Computed values

the aqueous cleavage of the Si-C bond of Si(OH)3-CH2SiH3 (a cluster model of SiC or SiCO) by F⁻, 6 further explicit waters, etchant at 1 mol/L, associative path
functional: ωB97M-V/SMD//B3LYP-D4
remark: this method missed its lab check
overall free-energy barrier ΔG‡ (25 °C, largest climb from the reactants or any earlier minimum): 132.1 kJ mol⁻¹
log10 of the pseudo-first-order Eyring rate constant per bond in s⁻¹ at 25 °C and 1 mol/L etchant: -10.4
log_10 of the per-bond second-order Eyring rate constant (M⁻¹ s⁻¹) at 25 °C in the dilute limit: -9.9

vacancy on an outer site of N in free-standing monolayer WSi2N4
functional: rev-vdW-DF2
equilibrium charge state at midgap: -1 e

hydroxylated monoclinic ZrO2(-111) facet bearing 4.5 bridging OH groups per square nanometer, reaction O-H* + MoO2Cl2 → O-MoO2Cl* + HCl at a full inhibitor layer of bis(dimethylamino)dimethylsilane (bound by SiMe2(NMe2)2 + H* → SiC4H12N* + C2H7N; 2.3 per nm²), surface cell area 1.33 nm²
functional: r²SCAN+rVV10
remark: an unconfirmed saddle; the reference layer relaxed to a lower form
interatomic distance between the reacting hydrogen and chlorine atoms at the transition state: 1.75 Å
interatomic distance between the reacting molybdenum and oxygen atoms at the transition state: 1.95 Å
interatomic distance between the reacting oxygen and hydrogen atoms at the transition state: 1.07 Å
interatomic distance between the reacting molybdenum and chlorine atoms at the transition state: 3.41 Å

isolated neutral Zr–Zr atom pair, spin-polarized (unrestricted), lowest state found
functional: scalar-relativistic Hartree-Fock
remark: unlike r2SCAN's
twice the total spin projection (2S_z) at 0.3 Å: 2
twice the total spin projection (2S_z) at 1.3 Å: 2
twice the total spin projection (2S_z) at 1.4 Å: 2
twice the total spin projection (2S_z) at 1.5 Å: 2
twice the total spin projection (2S_z) at 1.6 Å: 2
twice the total spin projection (2S_z) at 1.8 Å: 2

non-crystalline Ga-Zn oxide of metal composition Ga:Zn = 1:1, O atom (bonded to 3 Zn; 3.22 Å from the defect) at an O vacancy holding one H (charge +1; as H on metal; the missing O was bonded to 2 Ga and 2 Zn; nearest metals Ga at 1.8 Å, Zn at 2.0 Å, Ga at 2.5 Å, Zn at 2.7 Å and Zn at 2.9 Å)
functional: HSE06 on r²SCAN geometries
remark: such values missed their lab check; a learned potential made the glass
oxygen-17 quadrupolar coupling C_Q: 4.57 MHz

conversion of [Zr(OH)2(H2O)6]²⁺ to [Zr(C5H7O2)(OH)(H2O)4]²⁺ in water with uptake of one C5H8O2 and loss of 3 H2O, ligand, in any protonation state: acetylacetonate
functional: PBE0-D3(BJ)/SMD//B3LYP-D4 with 12 explicit outer waters
remark: not checked against measurements, and ωB97M-V/SMD's mean absolute error on binding constants is 1.8 log units
log10(Keq) at T = 25 °C: 10.7

a-InGaZnO4, Zn atom (bonded to 4 O; 3.09 Å from the defect) at interstitial H (charge -1; as a hydroxyl; nearest metals Ga at 2.4 Å, Ga at 2.4 Å, Zn at 2.6 Å, Zn at 3.1 Å and Zn at 3.1 Å)
functional: LAK on r²SCAN geometries
remark: such values missed their lab check; a learned potential made the glass; metals trap two of the electrons, and in HSE06 such forms are almost never as stable as charge +1; includes a lasting rearrangement of the glass
C_Q (e²qQ/h) of ⁶⁷Zn: -8.8 MHz

clean W(100), one impact of a neutral 15 eV He atom, perpendicular impact on a slab at 0 K, lateral offsets of 1.87 Å from an uppermost W and 0.60 Å from W lying 1.5 Å below the top, depth positive below the highest host atom
functional: r²SCAN molecular dynamics
remark: one trajectory, not a mean
projectile depth at 0.5 fs: -2.97 Å
projectile depth at 2.9 fs: -2.32 Å
projectile depth at 5.4 fs: -1.67 Å
projectile depth at 7.9 fs: -1.02 Å
projectile depth at 10.5 fs: -0.38 Å
projectile depth at 13.4 fs: 0.26 Å

gas-phase dissociative ionization e⁻ + nPrCHO → CH2CHO + C2H5⁺ + 2 e⁻, parent molecule: butanal
functional: ωB97M-V//ωB97X-D3(BJ)
thermodynamic energy threshold E_thr at 0 K: 11.45 eV

amorphous Al2O3 on an amorphous InGaZn4O7 substrate, Zn atom (bonded to 4 O at 1.90 to 2.16 Å and 1 Zn at 2.69 Å; 4.4 Å from the defect's centre; 4.4 Å into the amorphous InGaZn4O7 from the interface) at C on O's site with added H (charge +4; spin moment 1 μB; 1.6 Å into the amorphous InGaZn4O7 from the interface) in a stack
functional: HSE06 ΔSCF
remark: atoms' shifts narrowly missed their lab check; one small model of the interface; the mean of any spin-split line; includes a wider rearrangement of the stack; a lower structure may be missing
ΔBE (Zn 2p, same atom, with defect minus without): 1.38 eV

elementary step H2* + Cl* → HCl* + H* on NiSi(111) with mixed Ni/Si termination
functional: RPBE//rev-vdW-DF2
remark: not checked against measurements
reaction energy for separately adsorbed reactants and products: 0.74 eV

initially bare Ir(111), after adsorbing 3.9 Br per nm², removal of one surface atom as Ir(g), 0.76 nm² cell
functional: RPBE//r²SCAN+rVV10
remark: not checked against measurements; an upper bound
E_removal (easiest site found, any ligands from the surface): 7.02 eV

fragmentation of gaseous Ir(CO) into Ir⁻ and CO upon electron attachment
functional: PBE0-D3(BJ)//ωB97X-D3(BJ)
remark: not checked against measurements
thermodynamic energy threshold E_thr at 0 K: 1.41 eV

Ca+Hf co-substituted rocksalt AlN (cation-site fractions: 16.7% Ca, 16.7% Hf), zero pressure, one Al32Ca8Hf8N48 SQS
functional: DFT-LDA
remark: the same calculation in r2SCAN+rVV10 missed its lab check
relative energy with respect to the wurtzite phase: 123.8 meV per formula unit

NH2* on N(CH3)2-precovered Mo(110), 4.5 N(CH3)2 nm⁻², supercell area of 1.12 nm²
functional: optB88-vdW//rev-vdW-DF2
remark: the same calculation in rev-vdW-DF2 missed its lab check on clean surfaces; the layer rearranges into a higher form than its reference, and a lower one may exist
formation energy relative to NH3(g) and H2(g): -0.91 eV
ΔE_ads relative to the clean surface (positive = weaker adsorption): 0.36 eV

bare Pt(111), one impact of a neutral 4 eV Xe atom, incident at 45° from the normal, on a line that passes 1.63 Å from Pt at the top and 1.95 Å from Pt at the top, slab at 0 K
functional: r²SCAN molecular dynamics
remark: one trajectory, not a mean
E_kin of the remaining atoms at the final time step (520 fs): 0.50 eV
change in potential energy ΔU at the end of the trajectory, t = 520 fs: 0.61 eV
total energy absorbed by the damping that represents the bulk at the final time of 520 fs: 0.52 eV